crystal & symmetry & system & method & result & observed \\
\hline
MgZn2O3 & Cmc21 & - & PBE & a-axis lattice constant 3.300 Å; b lattice parameter 17.05 Å; c-axis length 5.255 Å; mass density 4.562 g/cm3; mean nearest-neighbour (NN) spacing 1.992 Å & - \\
ferroelectric LiNbO3 & R3c & +0.5% uniaxial strain along [1-100] & PBE & a-axis lattice constant 5.203 Å; c-axis length 13.99 Å; mass density 4.506 g/cm3; mean nearest-neighbour (NN) spacing 1.924 Å; shortest O–neighbor distance in the first coordination shell 1.881 Å; longest O bond length in the first coordination shell 2.274 Å & unstrained LiNbO3 (hexagonal, R3c): a = 5.15, c = 13.86 Å (single crystal); unstrained LiNbO3 (trigonal, R3c): density 4655 kg/m³ (298 K) \\